According to PBEsol, Pt5PdGe2Si (Amm2) has a modulus of rigidity (Hill average) of 49.94 GPa, a VRH Young's modulus of 139.2 GPa, a ν_VRH of 0.394, a polycrystalline longitudinal sound velocity of 4.268 km s⁻¹, a vt (polycrystal) of 1.788 km s⁻¹ and a Debye temperature derived from elastic moduli of 245.1 K.
At the PBEsol level, AuAsTe (C2/m, no. 12) shows a shortest interatomic contact of 2.510 Å.
According to PBEsol, a film, in (110) orientation, of PdAl₂ (≈15-Å-thick layer) has an a-axis lattice constant of 4.163 Å, a unit-cell edge length b of 5.888 Å, an average distance from each atom to its closest neighbor of 2.521 Å and a z_max − z_min of the atomic positions of 12.40 Å.
At the PET-OMat-S (machine-learned potential) level, the (0001) surface of Ni2Se3 (R-3c) (5.2 Å film) shows a surface energy per unit area of 0.43 J/m2.
At the r²SCAN level, MgLaYAg (P4mm, no. 99) shows an a-axis lattice constant of 3.802 Å, a unit-cell parameter c of 7.570 Å, a volumetric mass density of 5.463 g/cc, an average distance from each atom to its closest neighbor of 3.219 Å and a shortest interatomic contact of 3.125 Å.
At the r²SCAN level, a neutral Rh vacancy (next to 1 Pd and 11 Rh) in Rh8Pd (I4/mmm) (27-atom cell, Rh-rich) shows a defect formation enthalpy ΔHf of 1.83 eV.
According to PBEsol, a (110) slab of In₆P₂As₃Sb (P2/m, no. 10) (6.9 Å thick film) has a N(E) within ~0.2 eV of EF of 0.337 states/eV per atom.
According to HSE06, TiMoAl₆ (P4/mmm, no. 123) has a N(E) within ~0.4 eV of EF of 0.166 states/eV per atom.
According to LDA, the (001) surface of Cr2ZrS4 (C2/m) (5.4 Å film) has a magnetic moment per atom of 0.48 μ_B/atom.
According to sX-LDA, PrAgPb (P63mc) (remark: not the ground state) has a computed electronic band gap of 0.00 eV.
According to r²SCAN, a neutral molybdenum-on-arsenic antisite defect (Mo_As) in MoPAs (C2/m, no. 12) (36-site supercell) has a N(E) within ~0.4 eV of EF of 0.380 states/eV per atom.
According to r2SCAN+D3(BJ), bismuth at the tellurium position (Bi_Te) (site 4 of 6) in ordered Cd₀.₅Hg₀.₅Te (P3m1, no. 156) (1 in every 24 substituted) (remark: doubtful: the moment doesn't fit the electron count, so bands are partly filled on this k-mesh) has a total spin moment ms of the cell of 0.555 μ_B and a maximum spin magnetic moment on a single atom of 0.120 μ_B.
At the LDA level, a (110) slab of Rb₂NaRhF₆ (Fm3̄m, no. 225) (9.0 Å thick film) shows a conduction band minimum below the vacuum level of 3.65 eV.
At the PBEsol level, Cr substituting for Ni in B2 NiAl (Pm-3m) (6.25% Cr) shows an a-axis lattice constant of 2.870 Å, an average distance from the dopant site to its 8 nearest neighbors of 2.506 Å and a ΔV_atom/V_atom of 0.726 %.
According to HSE06, the (100) surface of Na3CoO2 (P42/mnm) (13.9 Å film) has a surface energy per unit area of 0.50 J/m2.
According to PBEsol, a neutral ruthenium-on-aluminum antisite defect (Ru_Al) (11-fold site) in TiRuAl₅ (P4/mmm, no. 123) (pure-element reservoirs, 28-atom supercell) has a defect formation enthalpy ΔHf of 0.75 eV.
At the PBEsol level, Rb₂NaHgF₆ (I4/m, no. 87) shows an enthalpy of formation of -2.14 eV per atom.
At the r2SCAN+D3(BJ) level, a 2D sheet of ordered MoSe₁.₅Te₀.₅ (P2/m, no. 10) (1 layer thick) (remark: doubtful) shows a conduction band minimum below the vacuum level of 4.17 eV.
At the HSE06 level, a (110) slab of Cs₂AgRhF₆ (Fm3̄m, no. 225) (12.4 Å thick film) shows a computed electronic band gap of 3.05 eV.
According to LDA, a neutral Sc vacancy (10-fold site) in Sc3Si5 (P1) (32-atom cell) has a N(E) within ~0.4 eV of EF of 0.370 states/eV per atom.
According to LDA, a neutral hydrogen interstitial (Hᵢ) in CdSn₇O₈ (Pmm2, no. 25) (pure-element reservoirs, 32-atom supercell) (remark: doubtful: it includes the strain energy of another functional's geometry) has a defect formation enthalpy ΔHf of -0.27 eV.
At the MS-PBEl level, a (0001) slab of VAu₃ (P6₃/mmc, no. 194) (9.2 Å thick film) (remark: not the ground state) shows a magnetic moment per atom of 0.77 μ_B/atom.
According to HSE06+D3(BJ), GaGeTe₃ (P3̄1m, no. 162) has an enthalpy of formation of -0.16 eV per atom.
According to r²SCAN, a neutral hydrogen interstitial (Hᵢ) in La₂IrPt₃Ga₄ (P4̄m2, no. 115) (30-site supercell) has a maximum atomic displacement in the host lattice of 0.065 Å.
At the HSE06 level, a film, in (001) orientation, of Sc₃Ir₂Ga₄ (~14 Å thick, indexed on the ordered crystal's axes, outermost Ga replaced by Pb) shows a vacuum work function of 3.82 eV.
According to HISS, a (010) slab of Rh₅Cu (C2/m, no. 12) (7.5 Å thick film) has a N(E) within ~0.2 eV of EF of 0.804 states/eV per atom.
According to r2SCAN+rVV10+SOC, a 2D sheet of PbAt₂ (R3̄m, no. 166) (3 layers thick) has a cleavage energy Ecl of 0.24 J/m2.
At the PBEsol level, Ba4PBiO (I4mm) shows a lowest zone-centre optic mode frequency (negative when imaginary) of 22.73 cm-1.
At the PBEsol level, a neutral O vacancy (next to 2 Ti) in Sr3NbTi2O9 (P-3m1) (30-atom cell) shows a N(E) within ~0.4 eV of EF of 0.310 states/eV per atom.
At the PET-OMat-S (machine-learned potential) level, ScTiSi (P4/nmm, no. 129) shows a volume of 18.2 Å^3/atom.
According to HSE06, the (100) surface of Mg3Ru (I4/mmm) (10.2 Å film) (remark: doubtful: the cell's symmetry or starting geometry may have kept it from a lower structure) has a N(E) within ~0.2 eV of EF of 0.525 states/eV per atom.
At the TM level, BaAu₂SiSe₄ (I222, no. 23) shows a harmonic mean of the directional hole effective masses of 0.480 mₑ.